{"formula": "Ni3Ti", "sg": "I4/mmm", "xc": "TPSS", "remark": "doubtful: it includes the strain energy of another functional's geometry", "relative energy E_rel (reference: P63/mmc structure) [meV atom⁻¹]": 62.16}
{"formula": "α-nitrogen (N)", "xc": "DFT-r2SCAN", "remark": "doubtful: it includes the strain energy of another functional's geometry", "relative energy E_rel (reference: P63/mmc structure) [meV atom⁻¹]": -9.83}
{"formula": "rock-salt ZnTe", "sg": "Fm-3m", "xc": "PET-MAD-S 1.6 (machine-learned potential)", "relative energy E_rel (reference: P63/mmc structure) [meV atom⁻¹]": 103.8}
{"formula": "HfSb", "sg": "Fm-3m", "xc": "PET-OMat-S (machine-learned potential)", "relative energy E_rel (reference: P63/mmc structure) [meV atom⁻¹]": 117.8}
{"formula": "CuCaAs", "sg": "P-62m", "xc": "SCAN", "remark": "doubtful: it includes the strain energy of another functional's geometry", "relative energy E_rel (reference: P63/mmc structure) [meV atom⁻¹]": 105.2}
{"formula": "SnBa", "sg": "P4/mmm", "xc": "TPSS", "remark": "doubtful: it includes the strain energy of another functional's geometry", "relative energy E_rel (reference: P63/mmc structure) [meV atom⁻¹]": -92.62}
{"formula": "CaHgGe", "sg": "P63mc", "xc": "SCAN", "remark": "doubtful: it includes the strain energy of another functional's geometry", "relative energy E_rel (reference: P63/mmc structure) [meV atom⁻¹]": -33.31}
{"formula": "SnMn3", "sg": "Pm-3n", "xc": "SevenNet-0 (machine-learned potential)", "remark": "not the ground state", "relative energy E_rel (reference: P63/mmc structure) [meV atom⁻¹]": 49.16}
{"formula": "tiemannite (HgSe)", "xc": "RPA@r2SCAN", "relative energy E_rel (reference: P63/mmc structure) [meV atom⁻¹]": -112.4}
{"formula": "Co3Si", "sg": "Pmmn", "xc": "PET-OMat-S (machine-learned potential)", "relative energy E_rel (reference: P63/mmc structure) [meV atom⁻¹]": -14.42}
{"formula": "BiCuCa", "sg": "F-43m", "xc": "LDA (VWN)", "remark": "doubtful: it includes the strain energy of another functional's geometry", "relative energy E_rel (reference: P63/mmc structure) [meV atom⁻¹]": -20.84}
{"formula": "SnPdU", "sg": "P6/mmm", "xc": "DFT (LDA)", "remark": "doubtful: it includes the strain energy of another functional's geometry", "relative energy E_rel (reference: P63/mmc structure) [meV atom⁻¹]": 135.6}
{"formula": "monoclinic InSe", "xc": "RPA@r2SCAN", "relative energy E_rel (reference: P63/mmc structure) [meV atom⁻¹]": 10.68}
{"formula": "CrN", "sg": "P-6m2", "xc": "TPSS", "remark": "doubtful: it includes the strain energy of another functional's geometry", "relative energy E_rel (reference: P63/mmc structure) [meV atom⁻¹]": 21.00}
{"formula": "Sn3Pt2", "sg": "R-3c", "xc": "MACE-MPA-0 (machine-learned potential)", "relative energy E_rel (reference: P63/mmc structure) [meV atom⁻¹]": 42.21}
{"formula": "wurtzite HgTe", "xc": "WC", "remark": "doubtful: it includes the strain energy of another functional's geometry", "relative energy E_rel (reference: P63/mmc structure) [meV atom⁻¹]": -135.5}